Calculated properties

Si(100)-(2×1) with 0.5 ML NH₂ and 0.5 ML H (one of each on every dimer, NH₂ all on one side of the row), band of the wag of NH2 bonded to Si (the higher in wavenumber of 2 such; one mode per cell) at the reacting site after the step N-H* + MoO2Cl2 → N-MoO2Cl* + HCl, in-plane cell area of 1.2 nm² by r²SCAN+rVV10 (remark: not checked against measurements; the product may have lower forms) => infrared intensity (per cell, field normal to the surface) 25 km/mol
(0001)-oriented β-Si₃N₄ with 6.0 NH₂ and 6.0 NH surface species per nm², band of the bend of NH bonded to two Si (the higher in wavenumber of 2 such; 2 modes per cell) at the reacting site after the step N-H* + N-Hf(NH2)3* → (N)2Hf(NH2)2* + NH3 (earlier: HfCl4 binds at N-H and loses Cl as HCl, then NH3 replaces the grafted group's Cl with NH2, releasing HCl (three times)), in-plane cell area of 1.5 nm² by rev-vdW-DF2 (remark: not checked against measurements; the product may have lower forms) => infrared intensity (per cell, field normal to the surface) 11 km/mol